Relaxed structures from a DFT study of C on P's site at the In core of the 90° Shockley partial in InP (F-43m)

They can include metastable forms and reference structures, such as a clean host or a free molecule. Learned potentials proposed many of the starting structures, and made any amorphous part.

The defect in the dipole's cell (CIn288P287, charge +3), relaxed in r2SCAN:
576
Lattice="20.4103 -20.5032 0.021 22.9027 20.5032 -0.0398 0 0 16.707" pbc="T T T"
P 21.223 -17.521 0.019
In 23.611 -16.652 0.031
P 16.28 -14.093 0.016
P 23.508 -14.096 0.016
In 18.698 -13.238 0.014
In 25.882 -13.191 0.01
P 11.417 -10.672 0.028
In 8.966 -6.369 0.021
In 30.705 -6.42 0.014
P 30.786 -3.857 0
P 37.702 -3.924 -0.003
P 8.891 -3.797 0.031
In 3.971 -2.985 0.022
In 1.133 0.43 0.02
P 36.881 2.935 -0.005
P 7.931 2.988 0
In 39.296 3.85 -0.021
P 17.416 6.415 -0.017
P 24.587 6.42 -0.017
P 31.877 6.358 0.038
In 34.303 7.244 -0.004
In 27.013 7.267 -0.006
P 12.652 9.807 -0.016
P 19.833 9.819 -0.007
P 27.053 9.829 -0.008
In 15.047 10.644 0.024
In 22.232 10.689 -0.015
In 29.474 10.684 0.01
P 22.185 13.247 -0.017
P 29.455 13.254 -0.008
In 17.4 14.034 -0.009
In 24.59 14.101 -0.018
P 24.466 16.659 -0.03
In 19.649 17.497 -0.029
P 3.574 -0.442 0.098
In 8.284 0.432 0.086
In 31.86 3.778 0.108
P 15.011 13.185 0.082
In 33.191 -3.081 0.284
P 33.938 -0.612 0.9
P 36.011 -0.626 1.743
P 15.719 -0.435 1.946
In 12.666 -6.344 2.049
P 12.741 -3.754 1.97
In 15.253 -2.983 2.012
P 30.04 -0.493 1.993
P 22.921 -0.429 2.002
In 18.19 0.419 2.017
In 25.37 0.451 1.962
In 11.517 0.665 1.957
P 18.466 2.97 2.042
P 25.688 2.995 2.045
In 9.04 7.323 2.041
P 17.631 -17.508 2.098
In 20.038 -16.646 2.109
P 19.912 -14.092 2.101
P 27.078 -14.055 2.084
In 15.027 -13.273 2.104
In 22.314 -13.238 2.103
P 15.035 -10.69 2.099
P 22.284 -10.682 2.088
P 29.444 -10.65 2.078
In 31.856 -9.878 2.082
In 10.209 -9.786 2.121
In 17.458 -9.822 2.086
In 24.679 -9.814 2.09
P 24.72 -7.26 2.077
P 31.848 -7.347 2.086
P 10.226 -7.194 2.111
P 17.512 -7.247 2.067
In 19.947 -6.42 2.076
In 27.117 -6.407 2.079
P 20.107 -3.859 2.07
P 27.224 -3.852 2.062
P 5.24 -3.815 2.118
In 36.521 -3.138 2.1
In 22.529 -2.973 2.058
In 29.623 -3.034 2.083
In 40.87 0.449 2.051
P 4.397 2.975 2.091
P 11.373 3.153 2.072
In 35.543 3.715 2.081
In 28.151 3.824 2.062
In 6.744 3.909 2.063
In 13.799 3.906 2.06
In 20.879 3.851 2.05
P 35.504 6.314 2.072
P 13.834 6.437 2.059
P 20.99 6.405 2.069
P 28.231 6.391 2.076
In 30.668 7.23 2.131
In 16.239 7.262 2.073
In 23.397 7.281 2.071
P 16.243 9.802 2.103
P 23.433 9.839 2.075
P 30.699 9.813 2.098
In 18.637 10.663 2.082
In 25.846 10.697 2.079
P 18.59 13.213 2.088
P 25.818 13.26 2.073
In 20.977 14.088 2.074
In 28.233 14.121 2.082
P 20.849 16.644 2.06
In 23.236 17.512 2.058
P 22.876 20.061 2.069
In 34.23 -6.529 2.216
In 7.659 -2.927 2.15
In 4.822 0.436 2.159
P 33.027 2.885 2.246
P 7.309 -0.374 2.291
P 34.171 -3.994 2.406
In 32.346 0.418 2.642
P 12.344 -0.483 4.037
In 28.815 0.43 4.025
In 37.095 0.428 3.994
P 16.426 -3.813 4.141
P 23.685 -3.845 4.149
In 11.599 -2.988 4.124
In 18.903 -3.003 4.144
In 26.09 -2.978 4.148
P 19.33 -0.459 4.111
P 26.422 -0.431 4.107
P 39.581 -0.436 4.065
In 21.779 0.44 4.111
In 14.709 0.483 4.091
P 14.941 3.009 4.133
P 22.056 2.989 4.138
In 39.292 3.837 4.138
In 17.348 3.865 4.135
In 24.487 3.86 4.135
P 10.242 6.546 4.138
In 12.655 7.305 4.146
P 24.456 16.654 4.15
In 19.648 17.528 4.136
P 21.237 -17.52 4.196
In 23.629 -16.657 4.204
P 16.274 -14.106 4.187
P 23.507 -14.106 4.191
In 18.691 -13.244 4.184
In 25.891 -13.238 4.188
P 11.416 -10.69 4.201
P 18.671 -10.68 4.173
P 25.852 -10.691 4.177
In 13.831 -9.791 4.182
In 21.087 -9.834 4.176
In 28.242 -9.849 4.172
P 21.138 -7.275 4.163
P 28.248 -7.314 4.168
P 13.861 -7.2 4.167
In 30.663 -6.584 4.182
In 16.311 -6.391 4.157
In 23.543 -6.402 4.162
In 9.021 -6.282 4.204
P 30.642 -4.063 4.157
P 37.713 -3.9 4.201
P 9.049 -3.665 4.217
In 3.955 -2.99 4.198
P 3.603 -0.439 4.219
In 1.175 0.435 4.175
P 29.343 2.948 4.174
P 36.852 2.97 4.151
P 7.864 3.1 4.181
In 10.2 4.035 4.19
P 31.871 6.347 4.243
P 17.408 6.408 4.163
P 24.6 6.419 4.153
In 34.304 7.223 4.168
In 19.812 7.267 4.156
In 27.025 7.277 4.16
P 12.647 9.834 4.16
P 19.831 9.815 4.167
P 27.071 9.846 4.163
In 15.057 10.627 4.198
In 22.229 10.686 4.164
In 29.495 10.716 4.178
P 22.183 13.241 4.161
P 29.502 13.301 4.167
In 17.402 14.05 4.182
In 24.586 14.097 4.16
In 31.843 3.768 4.33
P 15.033 13.16 4.256
In 32.927 -3.118 4.484
In 8.355 0.595 4.46
P 32.246 -0.63 5.121
In 10.853 0.667 5.755
P 30.163 -0.627 5.937
P 36.13 -0.5 6.138
P 17.523 -7.253 6.244
In 19.952 -6.415 6.248
P 20.101 -3.853 6.229
P 27.189 -3.886 6.248
In 29.585 -3.121 6.23
In 22.528 -2.976 6.235
P 15.755 -0.466 6.21
P 22.905 -0.431 6.222
In 18.227 0.434 6.21
In 40.836 0.435 6.156
In 25.329 0.464 6.222
P 18.47 2.981 6.236
P 25.666 3.006 6.236
P 11.415 3.106 6.209
In 13.784 3.934 6.181
In 20.893 3.854 6.233
In 28.115 3.854 6.234
P 20.991 6.407 6.245
P 13.836 6.459 6.232
In 9.047 7.324 6.246
In 23.402 7.274 6.242
P 25.807 13.244 6.247
In 20.981 14.1 6.247
P 20.847 16.658 6.228
In 23.235 17.525 6.235
P 22.877 20.076 6.21
P 17.606 -17.517 6.27
In 20.021 -16.658 6.279
P 19.899 -14.1 6.277
P 27.082 -14.055 6.292
In 15.069 -13.232 6.277
In 22.304 -13.249 6.278
P 15.051 -10.663 6.267
P 22.275 -10.693 6.267
P 29.447 -10.647 6.266
In 31.86 -9.871 6.282
In 10.211 -9.791 6.29
In 17.475 -9.82 6.263
In 24.67 -9.824 6.261
P 24.706 -7.272 6.254
P 31.851 -7.335 6.291
P 10.227 -7.197 6.29
In 27.105 -6.436 6.257
In 12.665 -6.343 6.281
P 5.213 -3.849 6.28
P 12.729 -3.742 6.303
In 7.621 -2.955 6.292
In 15.238 -3.016 6.266
In 36.514 -3.047 6.273
P 4.386 2.983 6.285
In 35.637 3.838 6.281
In 6.74 3.906 6.292
P 28.22 6.413 6.257
P 35.553 6.399 6.258
In 16.24 7.275 6.252
In 30.655 7.257 6.307
P 16.246 9.812 6.288
P 23.431 9.831 6.251
P 30.694 9.832 6.274
In 18.643 10.661 6.257
In 25.845 10.682 6.252
P 18.601 13.208 6.261
In 28.221 14.096 6.251
In 34.242 -6.521 6.36
P 7.074 -0.446 6.412
In 4.677 0.433 6.353
P 33.214 2.938 6.429
P 34.195 -3.98 6.479
In 33.845 0.464 6.817
P 10.849 -0.37 8.2
P 26.617 -0.423 8.239
In 29.114 0.439 8.179
In 37.37 0.403 8.172
In 28.266 -9.791 8.349
P 21.137 -7.268 8.341
P 13.891 -7.242 8.346
P 28.302 -7.244 8.347
In 16.333 -6.42 8.347
In 23.545 -6.397 8.342
P 16.478 -3.852 8.329
P 23.693 -3.835 8.326
In 18.932 -3.006 8.325
In 26.1 -2.953 8.328
In 11.309 -2.931 8.331
P 19.331 -0.461 8.307
P 39.763 -0.45 8.29
In 21.753 0.443 8.311
In 15.075 0.676 8.318
P 36.88 2.935 8.349
P 22.055 2.989 8.325
P 29.376 2.979 8.302
P 14.915 3.149 8.325
In 17.372 3.91 8.332
In 24.481 3.871 8.327
In 39.295 3.85 8.333
In 10.254 3.957 8.297
P 17.419 6.441 8.343
P 24.59 6.424 8.338
P 10.25 6.482 8.323
In 12.655 7.269 8.334
In 19.827 7.282 8.337
In 27.016 7.268 8.349
P 12.654 9.8 8.339
P 19.836 9.829 8.349
P 27.053 9.831 8.347
In 22.236 10.694 8.34
P 22.187 13.251 8.337
P 29.452 13.253 8.348
In 17.4 14.033 8.345
In 24.592 14.103 8.337
P 24.467 16.661 8.324
In 19.649 17.497 8.324
P 21.223 -17.52 8.371
In 23.612 -16.651 8.385
P 16.278 -14.093 8.371
P 23.508 -14.095 8.369
In 18.696 -13.236 8.369
In 25.882 -13.19 8.362
P 11.413 -10.679 8.383
P 18.669 -10.671 8.361
P 25.871 -10.645 8.352
In 13.839 -9.819 8.363
In 21.087 -9.829 8.354
In 8.964 -6.373 8.382
In 30.706 -6.422 8.366
P 30.786 -3.858 8.353
P 37.702 -3.925 8.351
P 8.885 -3.798 8.389
In 3.973 -2.984 8.378
In 1.129 0.431 8.374
P 7.937 2.987 8.356
P 31.875 6.355 8.392
In 34.301 7.238 8.351
In 15.048 10.642 8.379
In 29.474 10.683 8.365
P 15.012 13.184 8.435
P 3.567 -0.442 8.454
In 8.302 0.433 8.454
In 31.859 3.776 8.462
In 33.191 -3.082 8.637
P 33.938 -0.612 9.254
P 36.011 -0.626 10.097
P 12.739 -3.751 10.344
P 30.04 -0.493 10.348
In 25.373 0.451 10.328
P 27.078 -14.054 10.436
P 22.284 -10.682 10.442
P 29.444 -10.649 10.431
In 31.857 -9.878 10.435
In 24.679 -9.814 10.442
P 24.72 -7.26 10.429
P 31.848 -7.347 10.438
In 19.947 -6.422 10.431
In 27.117 -6.407 10.431
In 12.665 -6.342 10.41
P 20.108 -3.861 10.413
P 27.224 -3.852 10.416
In 15.249 -2.989 10.392
In 22.53 -2.974 10.412
In 29.623 -3.034 10.436
P 15.728 -0.439 10.448
P 22.924 -0.43 10.388
In 18.201 0.425 10.396
In 40.868 0.449 10.405
In 11.578 0.656 10.375
P 4.398 2.977 10.444
P 18.466 2.976 10.417
P 25.689 2.996 10.404
P 11.377 3.145 10.439
In 35.543 3.716 10.435
In 28.151 3.825 10.418
In 6.746 3.909 10.419
In 20.882 3.854 10.412
P 35.504 6.314 10.428
P 13.834 6.445 10.435
P 20.991 6.407 10.425
P 28.231 6.391 10.431
In 9.04 7.324 10.395
In 16.24 7.267 10.444
In 23.398 7.282 10.427
P 23.434 9.84 10.43
In 18.638 10.665 10.44
In 25.847 10.698 10.434
P 18.59 13.215 10.443
P 25.819 13.261 10.428
In 20.977 14.089 10.429
In 28.235 14.122 10.439
P 20.849 16.644 10.414
In 23.236 17.512 10.411
P 22.873 20.061 10.422
P 17.63 -17.507 10.451
In 20.037 -16.646 10.462
P 19.911 -14.092 10.455
In 15.026 -13.272 10.461
In 22.313 -13.237 10.456
P 15.033 -10.688 10.459
In 10.209 -9.785 10.476
In 17.458 -9.823 10.453
P 10.226 -7.193 10.469
P 17.512 -7.249 10.456
P 5.241 -3.815 10.475
In 36.521 -3.138 10.453
In 7.659 -2.927 10.513
In 4.82 0.438 10.512
In 13.795 3.916 10.49
In 30.669 7.231 10.486
P 16.243 9.805 10.461
P 30.699 9.814 10.454
In 34.23 -6.529 10.57
P 7.305 -0.374 10.644
P 33.028 2.885 10.601
P 34.171 -3.995 10.76
In 32.347 0.418 10.996
In 37.095 0.428 12.348
P 12.429 -0.494 12.442
P 39.581 -0.435 12.42
In 28.818 0.431 12.382
P 21.237 -17.52 12.548
P 16.275 -14.106 12.542
P 23.506 -14.105 12.544
In 18.693 -13.246 12.54
In 25.89 -13.237 12.54
P 18.675 -10.684 12.533
P 25.852 -10.69 12.529
In 13.833 -9.775 12.54
In 21.088 -9.832 12.53
In 28.241 -9.848 12.524
P 21.14 -7.273 12.518
P 28.247 -7.312 12.52
P 13.864 -7.183 12.528
In 30.662 -6.582 12.533
In 23.545 -6.403 12.516
In 16.303 -6.345 12.537
P 30.642 -4.062 12.51
P 16.421 -3.765 12.532
P 23.684 -3.846 12.503
In 11.62 -2.971 12.521
In 18.901 -3.002 12.483
In 26.089 -2.979 12.502
P 19.292 -0.459 12.502
P 26.427 -0.433 12.468
In 1.173 0.435 12.528
In 21.742 0.438 12.488
P 14.953 2.947 12.518
P 29.345 2.949 12.529
P 22.049 2.984 12.498
P 36.852 2.97 12.505
P 7.864 3.102 12.535
In 39.292 3.837 12.492
In 17.337 3.851 12.529
In 24.479 3.857 12.493
P 17.41 6.397 12.524
P 24.598 6.417 12.509
P 10.241 6.551 12.493
In 34.306 7.23 12.523
In 12.651 7.316 12.512
In 19.81 7.261 12.516
In 27.023 7.277 12.515
P 12.645 9.844 12.518
P 19.83 9.811 12.523
P 27.073 9.846 12.518
In 22.228 10.684 12.519
In 29.497 10.719 12.534
P 22.183 13.239 12.516
P 29.508 13.304 12.522
In 17.402 14.051 12.536
In 24.585 14.096 12.514
P 24.455 16.653 12.503
In 19.648 17.529 12.49
In 23.628 -16.656 12.556
P 11.42 -10.681 12.557
In 9.028 -6.273 12.565
P 37.712 -3.899 12.555
P 9.061 -3.658 12.574
In 3.954 -2.99 12.553
P 3.599 -0.44 12.569
In 10.2 4.039 12.55
P 31.873 6.351 12.598
In 15.056 10.63 12.556
P 15.032 13.163 12.611
In 14.847 0.383 12.743
In 31.844 3.77 12.684
In 32.928 -3.117 12.837
In 8.376 0.598 12.796
P 32.248 -0.629 13.475
In 10.878 0.668 14.09
P 30.166 -0.627 14.292
P 36.131 -0.499 14.492
In 17.949 0.295 14.546
In 40.837 0.434 14.51
In 13.806 3.927 14.545
P 17.607 -17.518 14.623
In 20.022 -16.66 14.633
P 19.901 -14.103 14.631
P 27.078 -14.054 14.645
In 15.07 -13.228 14.63
In 22.305 -13.249 14.632
P 15.053 -10.658 14.619
P 22.277 -10.692 14.621
P 29.444 -10.643 14.619
In 31.855 -9.863 14.637
In 10.223 -9.767 14.644
In 17.475 -9.81 14.617
In 24.672 -9.824 14.615
P 24.707 -7.273 14.607
P 31.849 -7.328 14.645
P 10.257 -7.168 14.645
P 17.528 -7.244 14.597
In 19.955 -6.404 14.602
In 27.106 -6.437 14.611
In 12.698 -6.269 14.64
P 27.189 -3.887 14.602
P 5.214 -3.848 14.633
P 20.094 -3.846 14.583
In 29.584 -3.121 14.584
In 7.623 -2.955 14.642
In 22.52 -2.979 14.588
In 36.514 -3.046 14.627
In 15.36 -2.641 14.618
C 15.783 -0.435 14.56
P 22.9 -0.435 14.578
In 25.322 0.463 14.577
P 18.447 2.877 14.589
P 4.383 2.982 14.637
P 25.666 3.005 14.59
P 11.424 3.11 14.56
In 20.847 3.817 14.587
In 35.638 3.841 14.635
In 6.735 3.907 14.642
In 28.114 3.856 14.588
P 20.98 6.38 14.598
P 28.224 6.416 14.611
P 35.555 6.402 14.612
P 13.837 6.455 14.587
In 9.042 7.329 14.598
In 16.24 7.273 14.608
In 23.388 7.261 14.596
P 16.246 9.811 14.642
P 23.427 9.821 14.604
P 30.705 9.843 14.628
In 18.643 10.66 14.611
In 25.84 10.678 14.606
P 18.601 13.206 14.615
P 25.806 13.24 14.601
In 20.981 14.099 14.6
In 28.22 14.095 14.604
P 20.846 16.657 14.581
In 23.234 17.524 14.589
P 22.878 20.075 14.564
In 34.241 -6.519 14.714
P 12.835 -3.666 14.665
P 7.077 -0.443 14.743
In 4.679 0.433 14.698
In 30.659 7.265 14.661
P 34.195 -3.978 14.833
P 33.216 2.94 14.782
In 33.847 0.465 15.171
In 15.159 0.543 16.374
P 10.81 -0.385 16.514
In 29.116 0.439 16.531
In 37.372 0.404 16.526
P 16.473 -3.8 16.641
In 11.323 -2.94 16.641
P 19.281 -0.455 16.616
P 39.764 -0.45 16.644
P 26.62 -0.425 16.587
In 21.705 0.438 16.642
P 14.924 3.04 16.65
In 17.351 3.876 16.647
In 10.248 3.961 16.636
P 18.673 -10.674 16.708
P 25.871 -10.645 16.707
In 13.842 -9.807 16.713
In 21.088 -9.826 16.707
In 28.266 -9.79 16.704
P 21.139 -7.265 16.693
P 13.898 -7.229 16.694
P 28.302 -7.244 16.702
In 16.327 -6.369 16.673
In 23.547 -6.398 16.696
P 23.691 -3.836 16.678
In 18.93 -2.997 16.691
In 26.098 -2.954 16.681
P 22.046 2.981 16.672
P 29.378 2.979 16.655
In 24.471 3.867 16.676
P 10.247 6.486 16.672
In 12.651 7.277 16.677
In 19.819 7.27 16.685
